a-InGaZnO4 (low density, 5.24 g/cc), nearest metal to an H on metal at an O vacancy holding one H (charge +1) | LAK ΔSCF on r²SCAN geometries (remark: not checked against measurements; a learned potential made the glass; without the cell's charged background, about 0.2 eV higher per unit of positive charge; some sites include a lasting rearrangement of the glass) | mean In 3d core-level binding-energy shift over 4 In sites (relative to the In mean in the defect-free film) 0.13 eV | min. ΔBE(In 3d) (4 In sites, vs. mean In BE of the defect-free film) -0.07 eV | In 3d BE shift vs. the defect-free film's In mean (highest of 4 sites occupied by In) 0.46 eV